Compound & Space group & Theory & Result \\
\hline
trigonal RhS$_{3}$Ti & #162 & r2SCAN+rVV10 & formation energy -1.08 eV per atom \\
monoclinic Cu$_{3}$GaO$_{6}$ & #10 & DFT (r2SCAN) & V/N 10.0 Å³ per atom \\